DFT results

Formula & Case & Functional & Remark & Transition-state energy relative to the separately adsorbed reactants [eV] \\
\hline
H* transfer to an acac ligand of Ir(acac)2* giving Ir(acac)* + Hacac* on Ir(100) & Hacac: acetylacetone (enol), acac: acetylacetonate & RPBE//rev-vdW-DF2 & the saddle is only one stage's, and another may be higher; the barrier may be far too high, as the path may not begin at the reactant's lowest pose; DFT didn't follow the whole path; the saddle is mainly another motion than the bond's breaking & 1.86 \\
reaction CCCHCHO* + O* → CCCHCO* + OH* on the Rh(100) surface & - & rev-vdW-DF2 & this method missed its lab check & 1.45 \\
reaction Ru(dmpd)2* + H* → Ru(dmpd)* + Hdmpd* on Ru(0001) precovered with 10.1 H per nm² & 1.59 nm² cell, Hdmpd: 2,4-dimethyl-1,3-pentadiene, dmpd: 2,4-dimethylpentadienyl & RPBE//rev-vdW-DF2 & the barrier may be far too high, as the path may not begin at the reactant's lowest pose; the layer rearranges into a higher form than its reference, and a lower one may exist; the search may have missed a lower arrangement of the layer; the path may rise further; a lower path may have been missed; only an estimate, as no saddle converged & 1.69 \\
elementary step H$_{2}$O* + O* → 2OH* on HfN(100) with mixed Hf/N termination & - & optB88-vdW//rev-vdW-DF2 & the same calculation in rev-vdW-DF2 missed its lab check & 0.26 \\